Aurivillius-phase SrBi2Ta2O9 (space group Cmc21), (110) surface, ending in BiO over O, from the bulk band edges by r2SCAN -> electron affinity 3.9 eV; vs experiment: SrBi2Ta2O9 (Cmc21): electron affinity = 3.4 eV (film, XPS)